Simulation summary

Q: What does ωB97X-D3(BJ) give for gaseous NiCl2(thf)⁺ (doublet, in loosely held pieces, cation of: dichloro(tetrahydrofuran)nickel) (remark: DFT may falsely share the charge between the ion's pieces)?
A: The Ni-Cl distance (min.) is 2.151 Å and the Ni–O distance is 4.189 Å.

Task: estimate the ωB97X-D3(BJ) result for gaseous NiCl2(NCMe)⁻ (doublet, in loosely held pieces, anion of: (acetonitrile)dichloronickel).
Answer: Ni-Cl distance (min.) 2.154 Å and Ni–N distance 5.863 Å